First-principles data

Compound	Symmetry	Method	Re(ε) at 633 nm	Imaginary part of the dielectric constant at a wavelength of 633 nm
Sc4Ru3Au	P4/mmm	r²SCAN	-3.5	14
HoNiAl4	Cmcm	r²SCAN	0.83	24
ScMg4Au5	P4/mmm	r²SCAN	-20	14
AsTe2	P-3m1	r²SCAN+rVV10	-35	14
Pt3AuB	C2/m	r²SCAN	-8.8	16
YbF2	P42/mnm	r²SCAN	2.5	0.32
Mg3Pt2Ga3	Cmcm	r²SCAN	-16	15
GaAl8	I4/mmm	r²SCAN	-56	37